At the r²SCAN level, Ni2FePt (P4/mmm) (remark: doubtful: it includes the strain energy of another functional's geometry) shows an alloy formation enthalpy from the P4/mmm parent compounds NiFe and NiPt of -125.4 meV per atom.